Computed values

## the aqueous conversion of [W(OH)4(H2O)2] (distorted octahedral, triplet) to [W(OH)4(H2O)] (trigonal bipyramidal, triplet), balanced by liquid water
PBE0-D3(BJ)/SMD//B3LYP-D4 with no outer waters results
remark: not checked against measurements
standard Gibbs energy difference (products − reactants) at 25 °C: 1.3 kJ mol⁻¹